Simulation summary

tetragonal SrMoO$_{4}$ by hybrid DFT (HSE06) => static dielectric constant ε$_{0}$ 10 [lab value: static permittivity 9.49 (ceramic, microwave frequency)]
BaSr4O5 (R-3m) by r²SCANh => static dielectric constant ε$_{0}$ 20
Ti$_{3}$Sn$_{7}$O$_{20}$ (Cmmm, no. 65) by r²SCANh => static dielectric constant ε$_{0}$ 21
B4 MgS by DFT (r2SCAN) => static dielectric constant ε$_{0}$ 6 [lab value: MgS (rock salt, Fm-3m): static permittivity 11]
SiSe (Pnma) by r²SCAN+D4 => static dielectric constant ε$_{0}$ 21
lithiotantite (LiTa$_{3}$O$_{8}$) by hybrid DFT (HSE06) => static dielectric constant ε$_{0}$ 28
orthorhombic SrCeO$_{3}$ by DFT (r2SCAN) => static dielectric constant ε$_{0}$ 27
CsPbLaF6 (I4mm) by PBE0 => static dielectric constant ε$_{0}$ 12
Zn$_{3}$MnS$_{4}$ (P3m1, no. 156) by r²SCAN, with HSE06's ε∞ => static dielectric constant ε$_{0}$ 8
LuMoO$_{4}$ (P$\bar{1}$, no. 2) by r²SCAN0 => static dielectric constant ε$_{0}$ 16
Mg$_{2}$CdS$_{3}$ (Fdd2, no. 43) by r²SCAN+rVV10 => static dielectric constant ε$_{0}$ 7
ZrSi2O6 (C2/c) by hybrid DFT (HSE06) => static dielectric constant ε$_{0}$ 7
Li$_{7}$BiO$_{6}$ (R3, no. 146) by r²SCANh => static dielectric constant ε$_{0}$ 10
Lu$_{2}$MoO$_{6}$ (C2/c, no. 15) by hybrid DFT (HSE06) => static dielectric constant ε$_{0}$ 18
Zn$_{3}$Mo$_{2}$O$_{8}$(TeO$_{3}$) (C2/m, no. 12) by r²SCAN+U => static dielectric constant ε$_{0}$ 13
Cu$_{2}$BeGeS$_{4}$ (I$\bar{4}$2m, no. 121) by r²SCANh => static dielectric constant ε$_{0}$ 9
Mg$_{2}$Cd$_{3}$Se$_{5}$ (I$\bar{4}$m2, no. 119) by DFT (r2SCAN) => static dielectric constant ε$_{0}$ 8
Ca$_{4}$TiSn$_{3}$Si$_{4}$O$_{20}$ (P$\bar{1}$, no. 2) by PBE0 => static dielectric constant ε$_{0}$ 15
double perovskite La$_{2}$FeCrO$_{6}$ (P2$_{1}$/c, no. 14) by r²SCAN+U, with HSE06's ε∞ => static dielectric constant ε$_{0}$ 27
SrTi$_{2}$O$_{5}$ (Pnma, no. 62) by r²SCANh => static dielectric constant ε$_{0}$ 18
MgTe$_{2}$O$_{5}$ (Pbcn, no. 60) by r²SCANh => static dielectric constant ε$_{0}$ 14 [lab value: static permittivity 10.5 (ceramic, at 5.3 GHz)]
Lu2O2S (P-3m1) by DFT (r2SCAN) => static dielectric constant ε$_{0}$ 14
Hg$_{3}$GeO$_{4}$ (P1, no. 1) by DFT (r2SCAN) => static dielectric constant ε$_{0}$ 10
Y$_{3}$InO$_{6}$ (Ia$\bar{3}$, no. 206) by DFT (r2SCAN) => static dielectric constant ε$_{0}$ 12
Na2NbO2(AsO4) (C2/c) by r²SCANh => static dielectric constant ε$_{0}$ 11
Ba4Ce2In2O11 (Pm) by r²SCANh => static dielectric constant ε$_{0}$ 24
Li11TiSb5 (Cm) by DFT (r2SCAN) => static dielectric constant ε$_{0}$ 17
Ag$_{2}$BeSiTe$_{4}$ (I$\bar{4}$, no. 82) by HSEsol => static dielectric constant ε$_{0}$ 10
Ba$_{5}$In$_{4}$Sb$_{6}$ (Pmmn, no. 59) by r²SCAN+rVV10 => static dielectric constant ε$_{0}$ 19
Fe$_{2}$Mo$_{3}$O$_{12}$ (Pbcn, no. 60) by r²SCAN+U+rVV10, with HSE06's ε∞ => static dielectric constant ε$_{0}$ 10
CaCdF$_{4}$ (I4$_{1}$/amd, no. 141) by r²SCAN+rVV10 => static dielectric constant ε$_{0}$ 7
GaAs3O6 (Cmc21) by r²SCANh => static dielectric constant ε$_{0}$ 10